{"compound": "diamond (carbon)", "system": "vacancy–N defect pair (v_C–N_C), charge -2, spin 1/2, about Cs symmetry, nucleus: C with 4 C at 1.48 to 1.55 Å, 1.48 Å from the atom with the most spin, mean of 2 alike", "method": "PBEsol on HSE06 geometries", "¹³C isotropic hyperfine parameter a_iso [MHz]": -10.3, "dipolar ¹³C hyperfine coupling constant T (A∥ = a_iso + 2T) [MHz]": 0.95, "atomic spin population (Voronoi partitioning) [electrons]": 0.001}
{"compound": "CH3N on Si-terminated RhSi(011) in the MnP structure, indexed with b < a < c", "method": "r2SCAN+rVV10//rev-vdW-DF2", "remark": "the same calculation in rev-vdW-DF2 missed its lab check", "formation energy E_f with respect to gaseous CH4, NH3 and H2 [eV]": 1.55}
{"compound": "Cr + La system (two neutral atoms in free space)", "system": "pair energy minus the sum of the isolated-atom energies, lowest state found", "method": "scalar-relativistic PBE0", "remark": "not checked against measurements", "E_int at R = 0.7 Å [eV]": 634.9, "E_int at R = 0.8 Å [eV]": 389.5, "E_int at R = 0.9 Å [eV]": 236.8, "E_int at R = 1 Å [eV]": 144.0, "E_int at R = 1.1 Å [eV]": 89.57, "E_int at R = 1.2 Å [eV]": 56.41}
{"compound": "zinc-blende SiGe", "space_group": "F-43m", "system": "interstitial B, an ordered alloy, charge 0, spin 1/2, about Cs symmetry, nucleus: B with 2 Si at 1.95 to 1.96 Å and 1 Ge at 1.98 Å, part of the defect, 1.98 Å from the atom with the most spin", "method": "r2SCAN on HSE06 geometries", "remark": "this charge is never the stable one", "boron-11 quadrupole coupling constant (QCC) [MHz]": 4.57, "atomic spin population (Voronoi partitioning) [electrons]": 0.016}
{"compound": "amorphous InGaZnO_x (In/Ga/Zn molar ratio 1/2/1)", "system": "O atom (bonded to 3 Ga at 1.86 to 1.91 Å), quenched, defect-free, sample ID 4", "method": "LAK on r2SCAN geometries", "remark": "such values missed their lab check; a learned potential made the glass", "¹⁷O quadrupolar coupling constant C_Q [MHz]": 5.68}
{"compound": "layer-doped t-ZrO2 (P42/nmc, Al cation fraction 12.5%, adjacent cation planes parallel to the polar phase's ac plane filled in succession, charge compensated by vacancies on 3.12% of the O sublattice)", "system": "Zr28Al4O62 periodic cell, no epitaxial constraint, relaxed lattice", "method": "LDA", "remark": "not checked against measurements", "shortest cell edge in the pseudocubic setting [Å]": 4.983, "second-longest pseudocubic lattice parameter [Å]": 5.027, "largest of the three pseudocubic cell lengths [Å]": 5.074}
{"compound": "β-silicon nitride", "space_group": "P63/m, #176", "system": "C dopant on a Si site, charge -1, spin 1/2, about C1 symmetry, nucleus: Si with 4 N at 1.72 to 1.74 Å, 2.52 Å from the atom with the most spin", "method": "DD-PBE0 on HSE06 geometries", "remark": "this charge is never the stable one", "atomic spin population (Voronoi partitioning) [electrons]": 0.034}
{"compound": "loss of one F atom from adsorbed SiF2 to the surface, forming SiF* and F*, on Si-terminated TaSi2(10-12)", "method": "rev-vdW-DF2", "remark": "the surface itself rearranges", "stretched Si-F bond length in the TS geometry (bond breaking) [Å]": 2.25, "imaginary frequency of the transition state (magnitude, rigid slab) [1/cm]": 135, "net Bader charge of the adsorbate at the transition state [e]": -0.75, "ZPE(TS) − ZPE(reactant state) [eV]": -0.03}
{"compound": "gas-phase dissociative ionization e⁻ + allyl → C2H3⁺ + CH2 + 2 e⁻", "system": "parent molecule: allyl radical", "method": "B2GP-PLYP-D3(BJ)//ωB97X-D3(BJ)", "remark": "not checked against measurements", "thermodynamic energy threshold E_thr at 0 K [eV]": 13.84}
{"compound": "an isolated pair of neutral Cu and Nb atoms", "system": "lowest electronic state found, positive if the Nb end is positive", "method": "scalar-relativistic r2SCAN", "μ at 0.3 Å separation [D]": 0.38, "μ at 0.35 Å separation [D]": 2.57, "μ at 0.4 Å separation [D]": 4.07, "μ at 0.45 Å separation [D]": 3.99, "μ at 0.5 Å separation [D]": 3.27, "μ at 0.6 Å separation [D]": 4.11}
{"compound": "Ge-O bond breaking by acid hydrolysis (H3O⁺, aqueous) in the Ge(OH)F2-OGe(OH)3 cluster model of GeO2", "system": "3 added explicit waters, c(etchant) = 1 mol/L, along the associative path", "method": "PBE0-D3(BJ)/SMD//B3LYP-D4", "remark": "this method missed its lab check; probably too high, as the hydronium must stay beside the bond", "ΔG of the reactant complex vs. separated reactants (25 °C) [kJ mol⁻¹]": 22.1, "Gibbs free energy of the first transition state (Ge-O bond formation) relative to the separated reactants at 25 °C [kJ mol⁻¹]": 41.0, "Gibbs free energy at 25 °C of adduct intermediate Int1 referenced to the infinitely separated reactants [kJ mol⁻¹]": 18.9, "ΔG(separated reactants → transition state 2) for forming the Ge–O bond at 25 °C [kJ mol⁻¹]": 57.7, "ΔG(separated reactants → adduct Int2) at 25 °C [kJ mol⁻¹]": 20.6, "G_rel of the 3rd intermediate (adduct, T = 25 °C, zero at isolated reactants) [kJ mol⁻¹]": 27.4}
{"compound": "manganese at a Σ5 (001) twist grain boundary in face-centered cubic rhodium", "system": "taking the place of rhodium atoms, 1.38 solute atoms per square nanometre", "method": "PBEsol + Landauer transport", "remark": "the same calculation in r2SCAN missed its lab check on pure metals' clean boundaries; what a magnetic solute adds depends strongly on the functional; may not be converged", "RA of the spin-up channel alone [fΩ m²]": 0.886, "spin-down specific resistance [fΩ m²]": 0.938}
{"compound": "a single Mo adatom on Ru(0001) with Cr in a quarter of its top layer", "method": "RPBE", "remark": "not checked against measurements; the added element's arrangement is assumed", "hopping barrier along the easiest diffusion direction [eV]": 0.795}
{"compound": "gaseous SiCpCl3", "system": "name: trichloro(cyclopentadienyl)silane", "method": "ωB97M-V without VV10//ωB97X-D3(BJ)", "dipole moment [D]": 1.73}
{"compound": "am-HfO2 with 6.7 F per nm² of surface", "system": "reaction HfBr4* → Hf vacancy + HfBr4(g) at a top Hf atom (originally bonded to 5 F and 1 O), surface area of 1.19 nm² per cell", "method": "rev-vdW-DF2//r2SCAN+rVV10", "remark": "not checked against measurements; a state may be metastable; one patch of a glass that a learned potential made; the surface is metastable, as it has a lower form", "E_des of the etch product [eV]": 3.27}
{"compound": "aqueous [Mn(NH3)(OH)(H2O)4]²⁺", "system": "octahedral, quintet", "method": "ωB97M-V/SMD//B3LYP-D4 with no outer waters", "q_IAO(Mn) [e]": 1.68, "intrinsic atomic orbital charge on the ammonia ligand [e]": 0.27, "mean IAO partial charge on the H₂O ligands [e]": 0.13, "intrinsic atomic orbital (IAO) charge of the hydroxo ligand [e]": -0.46, "intrinsic atomic orbital (IAO) charge of the most positive hydrogen [e]": 0.451, "net spin population (α − β) on Mn": 3.91}